First-principles data

InAlP2 (P-4m2) with 3.12% C substitution for P (6.8×10²⁰ cm⁻³) (ordered alloy, periodic array of neutral dopants, at the undoped r2SCAN lattice, no spin-orbit coupling) was studied in HSE06 on r2SCAN geometries (remark: this method missed its lab check), where its m*h,opt equals 0.636 m_0 and its unscreened Drude plasma energy equals 1.21 eV.
Within TASK on r2SCAN geometries, BAs (F-43m) with Mg on 6.25% of the B sites (2.3×10²¹ cm⁻³) (periodic array of neutral dopants, at the undoped r2SCAN lattice, no spin-orbit coupling) (remark: the same calculation in HSE06 missed its lab check; the mass is rough, as the band is strongly mixed) is found to have a m*h,opt of 0.395 m_0 and an unscreened Drude plasma energy of 2.82 eV.
Within TASK on r2SCAN geometries, heavily Zn-doped GaAlAs2 (P-4m2) with 3.12% substitution on the Al sublattice (3.4×10²⁰ cm⁻³) (ordered alloy, periodic array of neutral dopants, at the undoped r2SCAN lattice, no spin-orbit coupling) (remark: the same calculation in HSE06 missed its lab check) is found to have a m*h,opt of 0.485 m_0 and an unscreened Drude plasma energy of 0.986 eV.
Within LAK on r2SCAN geometries, Si-doped BAs (F-43m, 6.25% of As sites substituted, 2.3×10²¹ cm⁻³) (periodic array of neutral dopants, at the undoped r2SCAN lattice, no spin-orbit coupling) (remark: the same calculation in HSE06 missed its lab check) is found to have a m*h,opt of 0.397 m_0 and an unscreened Drude plasma energy of 2.81 eV.
Within HSE06 on r2SCAN+rVV10 geometries, 2H-MoSe2 (P63/mmc) with Sb on 2.08% of the Se sites (6.7×10²⁰ cm⁻³) (bulk layered crystal, periodic array of neutral dopants, at the undoped r2SCAN+rVV10 lattice, no spin-orbit coupling) (remark: this method missed its lab check; the sampled k-points may miss some valleys) is found to have a m*h,opt of 0.986 m_0 and an unscreened Drude plasma energy of 0.970 eV.
Within TASK on r2SCAN geometries, heavily Cd-doped InAlP2 (P-4m2) with 3.12% substitution on the Al sublattice (3.4×10²⁰ cm⁻³) (ordered alloy, periodic array of neutral dopants, at the undoped r2SCAN lattice, no spin-orbit coupling) (remark: the same calculation in HSE06 missed its lab check) is found to have a m*h,opt of 0.615 m_0 and an unscreened Drude plasma energy of 0.873 eV.
Within TASK on r2SCAN geometries, heavily Ga-doped Si3Ge (P-4m2) with 0.694% substitution on the Si sublattice (2.5×10²⁰ cm⁻³) (ordered alloy, periodic array of neutral dopants, site beside 2 Si and 2 Ge, at the undoped r2SCAN lattice, site symmetry mm2, no spin-orbit coupling) (remark: the same calculation in HSE06 missed its lab check; another form is close in energy, and other methods may prefer it) is found to have a m*h,opt of 0.291 m_0 and an unscreened Drude plasma energy of 1.09 eV.
Within HSE06 on r2SCAN geometries, Be-doped SiGe (F-43m, 7.3×10²⁰ cm⁻³, 3.12% of Si sites substituted) (ordered alloy, periodic array of neutral dopants, at the undoped r2SCAN lattice, no spin-orbit coupling) (remark: this method missed its lab check) is found to have a m*h,opt of 0.346 m_0 and an unscreened Drude plasma energy of 2.41 eV.